When Pd5Ge7 (I4mm) is calculated with HSE03, the cell volume per atom is 17 A^3/atom.
We ran DFT-LDA on LiTiRhSn (F-43m) and found that its cell volume per atom is 15 A^3/atom.
We ran r2SCAN meta-GGA on Mg4Te3S (Cm) and found that its cell volume per atom is 31 A^3/atom.
When V2CAsP (P2/m) is calculated with DFT-LDA, the cell volume per atom is 12 A^3/atom.